Simulation summary

| Crystal | Symmetry | Case | Theory | Volume [Å³/atom] |
|---|---|---|---|---|
| Sr2NiAuAl4 | #38 | under biaxial strain of -3% in the (001) plane | r²SCAN | 21.2 |
| pyrite-type MgSe2 | Pa-3 | - | LDA | 21.9 |